Formula, Case, Functional, Remark, Result
aqueous complexation reaction [Ru(H₂O)₆]³⁺ + C₅H₇O₂⁻ = [Ru(C₅H₇O₂)(H₂O)₄]²⁺ + 2 H₂O, "ligand, in any protonation state: acetylacetonate", PBE0-D3(BJ)/SMD//B3LYP-D4 with 12 explicit outer waters, the same calculation in ωB97M-V/SMD missed its lab check; the method's mean absolute error on like measurements is 2.2 log units, log10 of the binding constant at 25 °C 18.0
substitution of C₂F₃O₂⁻ for H₂O in aqueous [In(H₂O)₆]³⁺ to form [In(C₂F₃O₂)(H₂O)₅]²⁺, "ligand, in any protonation state: trifluoroacetate", DLPNO-CCSD(T)/CBS//B3LYP-D4 plus ωB97M-V/SMD solvation with no outer waters, the same calculation in ωB97M-V/SMD missed its lab check; the method's mean absolute error on like measurements is 9.5 log units, log10 of the binding constant at 25 °C 6.2
substitution of CHO₂⁻ for H₂O in aqueous [Fe(H₂O)₆]³⁺ to form [Fe(CHO₂)(H₂O)₅]²⁺, "ligand, in any protonation state: formate", r2SCAN-D4/SMD//B3LYP-D4 with 12 explicit outer waters, the same calculation in ωB97M-V/SMD missed its lab check; the method's mean absolute error on like measurements is 1.9 log units, log10 of the binding constant at 25 °C 5.4
reaction [BiCl₄(H₂O)₂]⁻ + Cl⁻ ⇌ [BiCl₅(H₂O)]²⁻ + H₂O in aqueous solution, -, ωB97M-V/SMD//B3LYP-D4 with no outer waters, this method missed its lab check; the method's mean absolute error on like measurements is 8.1 log units, log10 of the binding constant at 25 °C 4.9; standard Gibbs energy of reaction at 25 °C -27.9 kJ/mol